Calculations on trigonal GaSiO3 in #162 with AFQMC on cohesion (against r2SCAN+rVV10) yield an AFQMC correction to E_coh of -0.10 eV per atom. Calculations on rhombohedral Y(NO3)3 in #146 with HSE06 yield a calculated minimum direct band gap of 5.85 eV and a calculated Eg (with SOC) of 5.85 eV. Calculations on pseudobrookite Fe2TiO5 (start: r²SCAN) with spin-polarised G0W0@r2SCAN yield a r²SCAN-based G₀W₀ offset of the lowest unoccupied d level above the conduction band edge of 0.00 eV. Calculations on the (001) facet of monoclinic Sr2IrNbO6 in #12 with r2SCAN yield a surface energy σ of 1.63 J/m^2. With vdW-DF-cx, we obtain for CaInSb in P4/nmm a ΔEf of -0.56 eV per atom. With r2SCAN, we obtain for tetragonal LaNbSi in #129 a ΔEf of -0.61 eV per atom. With PET-OMAD, anharmonic (SCPH), static frequency at 300 K, on a structure that the potential relaxed and DFT didn't, we obtain for Ga2Al4O9 in C2/m (temperature: 300) a static SCPH frequency of the lowest zone-center optical mode at 300 K using an MLIP of 126 cm-1. Calculations on Cr2GaC MAX phase with PBEsol yield a ρ_calc of 7.17 g/cm^3, a ΔE vs. competing phases of -17 meV/atom and an electronic density of states at the Fermi level N(EF) of 0.74 per eV per atom. In the lab, it shows a density of 6.81 g/cm³ (theoretical density from lattice parameters). Calculations on monoclinic RbNiAs in #12 with r2SCAN yield a bulk modulus of 24 GPa. With diffusion Monte Carlo on cohesion (with LDA's fixed nodes), we obtain for S in R-3 a DMC atomization energy per atom of 2.82 eV per atom. In experiments on S (S8, Fddd), the cohesive energy is 2.8896 eV per atom (enthalpy of atomisation at 298 K). Calculations on the (010) facet of monoclinic Mg2HgTe3 in #9 with r2SCAN yield a surface energy σ of 0.26 J/m^2. Calculations on tetragonal CsLiCl2 in #129 with HSE06 yield a calculated band-gap energy of 6.48 eV.